- Ni2CrSe6 [C2/m]: r2SCAN+rVV10 ħω_p 2.36 eV, RMS Fermi velocity 3.71 ×10⁵ m/s, bulk resistivity × electron mean free path 35.1 ×10⁻¹⁶ Ω m², minimum plasma energy ħω_p 1.80 eV, largest intraband plasma frequency 3.01 eV, product of resistivity and electron mean free path along the most favourable axis 21.7 ×10⁻¹⁶ Ω m²
- Pd2MgCaGe2 [P-3m1, #164]: r²SCAN ħω_p 5.58 eV, RMS Fermi velocity 7.16 ×10⁵ m/s, bulk resistivity × electron mean free path 12.1 ×10⁻¹⁶ Ω m², minimum plasma energy ħω_p 2.88 eV, largest intraband plasma frequency 6.53 eV, product of resistivity and electron mean free path along the most favourable axis 9.21 ×10⁻¹⁶ Ω m²